r2SCAN+rVV10 run on trigonal Sc2AsCl2 [P-3m1] finished: formation energy = -2.1 eV atom⁻¹
an optimally tuned hybrid (PBE-based, with a spin-orbit correction) run on CdSiP2 [Pca21] finished: theoretical band gap indirectness (E_dir − Eg) from the optimally tuned hybrid = 0.00 eV